Simulation summary

CoNiCuSn<sub>2</sub> in P3m1, No. 156 (same cell size and shape as CoNiCuAl<sub>2</sub>) was studied in GGA-PBEsol, where its density of electronic states g(E) within roughly 0.2 eV on either side of the Fermi level equals 0.433 states/eV per atom.
Within GGA-PBEsol, NbRu<sub>4</sub>Zn<sub>2</sub>Ge in P4/mmm, No. 123 is found to have a density of electronic states g(E) within roughly 0.2 eV on either side of the Fermi level of 0.800 states/eV per atom, an arithmetic mean of the Voigt and Reuss shear moduli of 99.75 GPa, a polycrystalline Young's modulus (Hill) of 262.8 GPa, an elastic stiffness c11 of 384.6 GPa, an elastic stiffness c12 of 136.9 GPa and an elastic stiffness c13 of 193.4 GPa.
Within HSE, LaRu2RhB2 in Cmmm is found to have a density of electronic states g(E) within roughly 0.2 eV on either side of the Fermi level of 0.304 states/eV per atom.
NiAs-type TiSe in P63/mmc (-2% biaxial strain in the (11-20) plane) was studied in HSE (remark: without LO-TO splitting), where its highest Γ-point phonon frequency equals 299 cm-1.
Within HSE, Lu<sub>7</sub>InO<sub>12</sub> in Pm, No. 6 is found to have a calculated direct gap E<sub>g</sub>,dir of 4.003 eV.
BaCdPt<sub>2</sub>O<sub>6</sub> in Amm2, No. 38 was studied in TASK (remark: doubtful), where its hole effective mass (harmonic mean over directions) equals 2.191 m₀.
Within r2SCAN+D3(BJ), SrCaMg<sub>4</sub>Si<sub>2</sub>Sn<sub>2</sub> in Amm2, No. 38 is found to have a density of electronic states g(E) within roughly 0.2 eV on either side of the Fermi level of 0.282 states/eV per atom.
Within vdW-DF2, RbSnSb in R3m, No. 160 is found to have an atomic volume of 43.5 A^3/atom.